Simulation summary

formula	space group	system	method	remark	result
IrSi (iridium monosilicide)	Pnma	Ir self-interstitial (Ir_i)	RPBE + defect scattering theory	not checked against measurements; the crystal distorts easily, so it may depend on the cell; only the initial slope, as a whole at.% may add far less; may depend on the cell's size	Tr(Δρ0)/(3c) (c → 0) 175 μΩ cm per at.%
wurtzite GaN with Sc on 16.7% of the cation sites	-	(0001) film at +2% biaxial strain, one quasi-random Ga40Sc8N48 cell, single domain	DFT-r2SCAN	the same calculation in r2SCAN+rVV10 missed its lab check	out-of-plane d33,f of a substrate-clamped film 5.94 pm/V